Calculations on atomic N adsorbed on hydroxylated bixbyite Y2O3(111), with 3.1 bridging OH per nm² (coverage 0.52 per nm²) with rev-vdW-DF2//r2SCAN+rVV10 (remark: not checked against measurements; a bond of the surface opens) yield an energy of adsorption, negative when adsorption is favorable of -2.24 eV and a ΔE_ads relative to ½ N2(g) of 2.92 eV.

With r2SCAN+rVV10//rev-vdW-DF2, we obtain for RhCl(PF3)2 adsorbed on the Rh(111) surface (remark: the same calculation in rev-vdW-DF2 missed its lab check; the slab's lower magnetic state isn't used) an Ead (negative = bound) of -3.86 eV and an E_form (ref. Rh(s), HCl(g), HF(g), PH3(g), H2(g)) of -7.01 eV.